DFT results

At the HSE06@PBE level, tetragonal O6 Pb1 Sr1 Zr2 [P4/mmm] shows a calculated smallest valence-to-conduction band gap at the same k-point of 4.457 eV.
As measured, unstrained Ga0.5In0.5P (alloy, F-43m) has a band gap of 1.9 eV (298 K, direct, random alloy (disordered Ga/In)). According to GW (G0W0@PBE), trigonal Ga1 In1 P2 [P3m1] (biaxial ε<sub>∥</sub> = +4.5%, (0001) plane) has a calculated smallest valence-to-conduction band gap at the same k-point of 0.629 eV.
At the HSE06@PBE level, orthorhombic Mo1 O6 W1 [Pmn2<sub>1</sub>] (biaxial ε<sub>∥</sub> = -1%, (010) plane) shows a calculated smallest valence-to-conduction band gap at the same k-point of 3.626 eV.
According to LDA, cubic Cd3 Hf4 O12 Sn1 [Im-3] (keeping the SnZn<sub>3</sub>Hf<sub>4</sub>O<sub>12</sub> lattice) has a calculated smallest valence-to-conduction band gap at the same k-point of 3.710 eV.
According to GW (G0W0@LDA), trigonal Hf1 S1 Se3 Sn1 [P3m1] (biaxial ε<sub>∥</sub> = +2%, (0001) plane) has a calculated smallest valence-to-conduction band gap at the same k-point of 1.559 eV.
According to MS2, orthorhombic Al1 As1 Ga1 P1 [Pmm2] (biaxial ε<sub>∥</sub> = +0.5%, (001) plane) has a calculated smallest valence-to-conduction band gap at the same k-point of 1.736 eV.
At the HSE06@PBE level, rhombohedral Cd2 Ga3 In1 O8 [R-3m] (biaxial ε<sub>∥</sub> = +2.4%, (0001) plane) shows a calculated smallest valence-to-conduction band gap at the same k-point of 2.865 eV.
At the PBEsol level, monoclinic Ge3 N8 Si3 [Pm] (shear strain of +1.5% between the [100] and [010] directions) shows a calculated smallest valence-to-conduction band gap at the same k-point of 3.322 eV.
At the HSE06@PBE level, monoclinic Mo1 S4 Se4 W3 [Cm] (shear strain of +4.5% between the [001] and [010] directions) shows a calculated smallest valence-to-conduction band gap at the same k-point of 1.792 eV.
At the HSE06 level, monoclinic As2 Ge1 S2 Te2 [Cm] shows a calculated smallest valence-to-conduction band gap at the same k-point of 0.559 eV.
At the GW (G0W0@PBEsol) level, tetragonal Al1 In1 N4 Sc2 [I-4m2] (biaxial ε<sub>∥</sub> = +1.6%, (100) plane) shows a calculated smallest valence-to-conduction band gap at the same k-point of 2.843 eV.
At the HSE03 level, trigonal Pt1 S6 Sn2 [P-3m1] shows a calculated smallest valence-to-conduction band gap at the same k-point of 2.006 eV.